HISS gives O vacancy in amorphous In–Ta–O with a cation ratio In:Ta of 5:1 (11 sampled electron trap sites, EF at the CBM) (remark: a learned potential made the glass; not checked against measurements; single trapped electrons weren't searched, and may be lower in hybrids) a share of sites whose stable charge is +2 of 55 % and a share of sites whose stable charge is 0 of 45 %.